Simulation summary

Pb3C2Ge (I-4m2) by PET-MAD-S 1.6 (machine-learned potential) => incompressibility 66 GPa